Hf2ZnN in R-3m, +1.2% biaxial strain in the (0001) plane
functional: DFT-HSE06
density of states within about 0.2 eV of the Fermi level: 0.281 states/eV per atom
energy relative to the unstrained cell: 3.939 meV/atom
mean in-plane stress, positive in tension: 3.643 GPa

SrCoSi in P4/nmm
functional: DFT-r2SCAN
density of states within about 0.2 eV of the Fermi level: 0.511 states/eV per atom

VSb2 in I4/mcm
functional: SCAN
density of states within about 0.2 eV of the Fermi level: 0.720 states/eV per atom

In4BiSb3 in I4mm
functional: r²SCAN-L
density of states within about 0.2 eV of the Fermi level: 0.331 states/eV per atom

EuNiGe3 in I4mm
functional: DFT-HSE06
density of states within about 0.2 eV of the Fermi level: 0.272 states/eV per atom
spin polarisation near the Fermi level: 3.59 %
largest spin moment on one atom: 6.923 μB

NiPdZn2As2 in P-4m2, -1.5% uniaxial strain along [100]
functional: DFT-r2SCAN
density of states within about 0.2 eV of the Fermi level: 0.326 states/eV per atom

BaAu2PbTe4 in I222, on the lattice of BaAu2GeTe4
functional: mTASK
density of states within about 0.2 eV of the Fermi level: 0.084 states/eV per atom

PtAgCu2 in I4/mmm
functional: DFT-r2SCAN
density of states within about 0.2 eV of the Fermi level: 0.257 states/eV per atom
mean Fermi velocity: 9.340 10⁵ m/s
Drude plasma energy (mean over directions): 6.565 eV
Drude plasma energy (in the basal plane): 6.212 eV
Drude plasma energy (along c): 7.219 eV
resistivity times mean free path, ρλ (mean over directions): 10.90 10⁻¹⁶ Ω m²

W2P3 in P-6m2
functional: rev-vdW-DF2
density of states within about 0.2 eV of the Fermi level: 0.248 states/eV per atom

Sc2MoZn in P4/mmm
functional: DFT-HSE06
density of states within about 0.2 eV of the Fermi level: 1.009 states/eV per atom
mean Fermi velocity: 4.025 10⁵ m/s

LaCu in R-3m, on the lattice of SrCu
functional: rSCAN
density of states within about 0.2 eV of the Fermi level: 0.981 states/eV per atom

TiZn2 in P-3m1, on the lattice of ScZn2
functional: LDA (VWN)
density of states within about 0.2 eV of the Fermi level: 0.741 states/eV per atom

FeGe2 (iron digermanide) in I4/mcm, at 6 GPa
functional: LAK
density of states within about 0.2 eV of the Fermi level: 0.365 states/eV per atom
spin polarisation near the Fermi level: -13.09 %
largest spin moment on one atom: 1.995 μB
experiment: FeGe2 (I4/mcm) at ambient pressure: ordered moment = 1 μB (for Fe, 4.2 K, approximate)

ReTiMoS6 in P3m1
functional: LDA+SOC
density of states within about 0.2 eV of the Fermi level: 0.495 states/eV per atom
largest spin moment on one atom: 0.002 μB

TaZr2Mn in Immm, on the lattice of TaNb2Mn
functional: TM
density of states within about 0.2 eV of the Fermi level: 0.922 states/eV per atom
mean Fermi velocity: 3.723 10⁵ m/s

Sb2CrO2S3 in I4/mmm
functional: DFT (LDA)
density of states within about 0.2 eV of the Fermi level: 0.573 states/eV per atom
spin polarisation near the Fermi level: 28.58 %
largest spin moment on one atom: 3.012 μB

TiMo7 in Cmmm
functional: DFT-r2SCAN
density of states within about 0.2 eV of the Fermi level: 0.470 states/eV per atom

VW in Amm2, on the lattice of TiW
functional: DFT-r2SCAN
remark: doubtful
density of states within about 0.2 eV of the Fermi level: 1.093 states/eV per atom

Ti2MoAu in Fm-3m
functional: DFT-PBEsol
remark: doubtful: the average over energy may be far from the value at the Fermi level itself, and can even change the other way
density of states within about 0.2 eV of the Fermi level: 0.955 states/eV per atom

Nb2W3Ta4 in P-3m1, on the lattice of Nb2W3Mo4
functional: HSE12s
density of states within about 0.2 eV of the Fermi level: 0.748 states/eV per atom

ZrReS2Te2 in P3m1
functional: DFT-HSE06
density of states within about 0.2 eV of the Fermi level: 0.324 states/eV per atom

Cu2Al3 in P-3m1
functional: SCAN
density of states within about 0.2 eV of the Fermi level: 0.227 states/eV per atom

NbVMo4 in Cmmm
functional: DFT-PBEsol
density of states within about 0.2 eV of the Fermi level: 0.509 states/eV per atom
shear modulus (Hill average): 106.5 GPa
Young's modulus (Hill average): 279.6 GPa
Drude plasma energy (mean over directions): 7.038 eV
resistivity times mean free path, ρλ (mean over directions): 7.837 10⁻¹⁶ Ω m²
Poisson's ratio (Hill average): 0.314

NaCdAs in P-6m2
functional: mBEEF
density of states within about 0.2 eV of the Fermi level: 0.084 states/eV per atom

TiMo2Pt in P42/mmc
functional: AM05
density of states within about 0.2 eV of the Fermi level: 1.263 states/eV per atom

Nb2Zr4B3C in C2
functional: DFT-r2SCAN
density of states within about 0.2 eV of the Fermi level: 0.647 states/eV per atom

CaLaSe2 in R-3m
functional: DFT-r2SCAN
density of states within about 0.2 eV of the Fermi level: 0.426 states/eV per atom
mean Fermi velocity: 5.352 10⁵ m/s
Drude plasma energy (mean over directions): 3.787 eV
Drude plasma energy (in the basal plane): 4.021 eV
Drude plasma energy (along c): 3.269 eV
resistivity times mean free path, ρλ (mean over directions): 20.76 10⁻¹⁶ Ω m²

CuGePTe in R3m
functional: PBEsol+SOC
density of states within about 0.2 eV of the Fermi level: 0.315 states/eV per atom
mean Fermi velocity: 3.957 10⁵ m/s

Nb5Cu in P4/mmm
functional: DFT-PBEsol
density of states within about 0.2 eV of the Fermi level: 0.969 states/eV per atom
shear modulus (Hill average): 43.20 GPa
Young's modulus (Hill average): 120.1 GPa
elastic constant C11: 247.0 GPa
elastic constant C12: 165.7 GPa
elastic constant C13: 136.3 GPa

Mo2N (dimolybdenum nitride) in P-31m
functional: LAK
density of states within about 0.2 eV of the Fermi level: 0.609 states/eV per atom

TiVGe in P-62m
functional: DFT-PBEsol
density of states within about 0.2 eV of the Fermi level: 1.047 states/eV per atom
spin polarisation near the Fermi level: 42.95 %
shear modulus (Hill average): 67.41 GPa
Young's modulus (Hill average): 177.7 GPa
largest spin moment on one atom: 0.531 μB
energy relative to the P4/nmm structure: 101.0 meV/atom

Zr2CuAs4 in P-4m2, +1.5% biaxial strain in the (001) plane, other dimensions held
functional: r²SCAN+SOC
density of states within about 0.2 eV of the Fermi level: 0.217 states/eV per atom
energy relative to the unstrained cell: 7.063 meV/atom
mean in-plane stress, positive in tension: 3.979 GPa